First-principles data

La$_4$Sb$_3$O$_4$ (space group C2, no. 5), neutral La vacancy (site 3 of 3), relative to the pure elements, supercell of 33 atoms by MACE-MPA-0 (machine-learned potential) (remark: doubtful) => E$_f$ 5.54 eV